{"compound": "amorphous B20Co70W10 alloy", "method": "r2SCAN", "remark": "a learned potential made the glass", "density [g/cm^3]": 10.03, "mean coordination number ⟨r⟩": 12.2, "average bond distance [Å]": 2.442, "E_form [eV per atom]": 0.0781}
{"compound": "a-SnO2-ZrO2 (molar ratio 72:28)", "method": "r2SCAN+rVV10", "remark": "a learned potential made the glass", "density [g/cm^3]": 6.176, "elastic modulus (E) [GPa]": 130, "mean number of nearest neighbours around a cation": 6.04, "average bond distance [Å]": 2.090, "E_form [eV per atom]": -2.25}
{"compound": "a-ZnO-SiO2-WO3 (molar ratio 50:30:20)", "method": "r2SCAN+rVV10", "remark": "a learned potential made the glass", "density [g/cm^3]": 4.726, "elastic modulus (E) [GPa]": 59.1, "mean number of nearest neighbours around a cation": 4.32, "average bond distance [Å]": 1.846, "E_form [eV per atom]": -2.23}
{"compound": "a-ZrO2-HfO2-La2O3 (molar ratio 55:39.2:5.8)", "method": "r2SCAN with HSE06's shift", "remark": "a learned potential made the glass", "calculated Tauc gap [eV]": 5.22, "refractive index at 633 nm": 2.143}
{"compound": "a-Hf0.91La0.09O1.68N0.19", "method": "r2SCAN+rVV10", "remark": "a learned potential made the glass", "density [g/cm^3]": 9.352, "elastic modulus (E) [GPa]": 145, "mean number of nearest neighbours around a cation": 6.40, "average bond distance [Å]": 2.162, "E_form [eV per atom]": -3.53}
{"compound": "a-Al2O3-B2O3-CaO (molar ratio 42.1:23.1:34.7)", "method": "r2SCAN", "remark": "a learned potential made the glass", "dielectric constant κ (static)": 8.03}
{"compound": "amorphous Ge10Se85Te5", "method": "r2SCAN with HSE06's shift", "remark": "a learned potential made the glass", "refractive index at 1550 nm": 2.667}
{"compound": "a-Al2O3-CaO (molar ratio 34.2:65.8)", "method": "r2SCAN", "remark": "a learned potential made the glass", "dielectric constant κ (static)": 10.0}
{"compound": "a-SiO2-La2O3 (molar ratio 78.8:21.2)", "method": "r2SCAN", "remark": "a learned potential made the glass", "dielectric constant κ (static)": 10.0}
{"compound": "a-Al2O3-GeO2-SiO2 (molar ratio 44.9:29:26.1)", "method": "r2SCAN with HSE06's shift", "remark": "a learned potential made the glass", "calculated Tauc gap [eV]": 4.69, "refractive index at 633 nm": 1.676}
{"compound": "amorphous Sb41As24Te35", "method": "r2SCAN+rVV10", "remark": "a learned potential made the glass", "density [g/cm^3]": 5.820, "elastic modulus (E) [GPa]": 26.5, "mean coordination number ⟨r⟩": 2.80, "average bond distance [Å]": 2.793, "E_form [eV per atom]": 0.0645}
{"compound": "a-As45Se35Ge20", "method": "r2SCAN with HSE06's shift", "remark": "a learned potential made the glass", "refractive index at 1550 nm": 3.267}